Simulation summary

Compound & Method & Result \\
\hline
O/V(1 ML)/Zn/V(110) system subjected to -4.95% strain & r2SCAN (VASP) & ΔE$_{ads}$(O, θ = 1/4 ML) -5.12 eV; differential O chemisorption energy (1/4 → 1/2 ML) -4.52 eV; incremental adsorption energy of O from 1/2 to 1 ML coverage -3.23 eV \\
oxygen on a monolayer of Mo on Ag(111) & PET-MAD (a learned potential) & ΔE$_{ads}$(O, θ = 1/4 ML) -6.54 eV; differential O chemisorption energy (1/4 → 1/2 ML) -5.20 eV; incremental adsorption energy of O from 1/2 to 1 ML coverage -4.77 eV; frequency of the oxygen vibration normal to the surface at 1/4 ML coverage 442 cm-1 \\
O$_{ads}$ on (110)-oriented Mo & r2SCAN (VASP, free layers: 2, k points: 12, layers: 4) & ΔE$_{ads}$(O, θ = 1/4 ML) -4.44 eV; differential O chemisorption energy (1/4 → 1/2 ML) -4.14 eV; Φ(1/4 ML) − Φ(clean) -0.02 eV; frequency of the oxygen vibration normal to the surface at 1/4 ML coverage 488 cm-1 \\
O$_{ads}$ on Ir(111) covered with one monolayer of Re (strain = +2%) & the mean of r2SCAN and BEEF-vdW & ΔE$_{ads}$(O, θ = 1/4 ML) -3.55 eV; differential O chemisorption energy (1/4 → 1/2 ML) -3.42 eV; incremental adsorption energy of O from 1/2 to 1 ML coverage -3.11 eV; Φ(1/4 ML) − Φ(clean) -0.07 eV; frequency of the oxygen vibration normal to the surface at 1/4 ML coverage 524 cm-1; energy to exchange the top two layers with adsorbed oxygen 0.33 eV per atom \\